DFT results

Crystal  Space group  Case  Method  Remark  Result
Zr2O  P42/mnm  -  r2SCAN  -  calculated E_g 0.0 eV
trigonal Sc-Pt-Sn compound Sc2Pt3Sn  P-3m1  (10-10) surface, slab thickness = 4.0 Å  PBEsol  doubtful  mean density of states in a window of roughly ±0.2 eV centred on E_F 0.582 states/eV per atom
orthorhombic Ag3VTe4 (silver vanadium telluride)  Pmn21  Ta_V defect, 1 in every 4 substituted  r2SCAN+D3(BJ)-ATM  -  substitution energy -0.1 eV
gamma-Nb5Si3  -  Ga_Si defect, 1 in every 12 substituted  PET-OMAD-S (machine-learned potential)  -  substitution energy 0.9 eV
monoclinic Si  P21/m  (100) surface, 14.2 Å thick hydrogen-passivated film  WC  -  E_vac − E_CBM 4.1 eV
tetragonal Y-Sc-Cu compound Y4ScCu5  P4/mmm  (110) surface, slab thickness = 9.6 Å  LDA  doubtful: it includes the strain energy of another functional's geometry  E_surf 1.3 J/m^2
monoclinic Sr2ScGaO5 (strontium scandium gallium oxide)  Cm  Al_Ga defect, 1 in every 4 substituted  r2SCAN  -  unit cell dimension a 8.232 angstrom; b 15.06 angstrom; unit-cell parameter c 5.704 angstrom; average of the 4 shortest interatomic distances from the doping site 1.781 angstrom; relative variation of the volume per atom -0.749 %
tetragonal Ti-V-Mo compound TiV4Mo3  P4/mmm  Ti_V^{0} defect, 32 atoms per supercell, pure elements as reference  r2SCAN+SOC  doubtful: it includes the strain energy of another functional's geometry  formation enthalpy 0.2 eV
Sn2BiTaO6  R3  Ga substituting for Sn (site 2 of 2), 1 in 8  r2SCAN+rVV10  -  unit cell dimension a 5.530 angstrom; unit-cell parameter c 19.35 angstrom; average of the 3 shortest interatomic distances from the doping site 1.925 angstrom; relative variation of the volume per atom -3.239 %
MgAuBiTe3  P21/m  -  HSE12s  -  mean density of states in a window of roughly ±0.4 eV centred on E_F 0.188 states/eV per atom
rhombohedral Ta3NbS8 (tantalum niobium sulfide)  R3m  -  rev-vdW-DF2  -  average volume per atom 19 Å^3/atom
cubic In2Si2O7  Fd-3m  Cd_In defect, 1 in every 8 substituted  MS1  doubtful: it includes the strain energy of another functional's geometry  substitution energy 2.6 eV
monoclinic Au8CuGe2 (gold copper germanide)  C2/m  -  HISS  -  calculated E_g 0.0 eV
Zn3Al2Sn3N8  Pm  neutral Zn interstitial, 32-atom cell, from the pure elements  r2SCAN  -  formation enthalpy 0.9 eV
trigonal VMoP2 (vanadium molybdenum phosphide)  P-3m1  (10-10) surface, slab thickness = 10.9 Å  AM05  doubtful: it includes the strain energy of another functional's geometry  E_surf 2.0 J/m^2
Rh5Al  -  (101) film, about 11 Å thick ({331} on the underlying cubic axes), with Cu for the outermost Rh  PBEsol  -  calculated E_g 0.0 eV